First-principles data

SevenNet-0 (machine-learned potential) predicts that Sr$_{6}$CSeCl$_{6}$ (#123) has a softest optical mode frequency at q = 0 (negative if unstable) of 30.02 cm^-1.
r2SCAN gives Mg2LuSbO6 (R3) a bulk modulus K of 163 GPa.
WC gives RuTiZr4N6 (Amm2, no. 38) a theoretical energy band gap of 0.00 eV.
r2SCAN predicts that RhIn3 (P42/mnm) (at 8 GPa) has an atomic volume of 20.6 A^3/atom.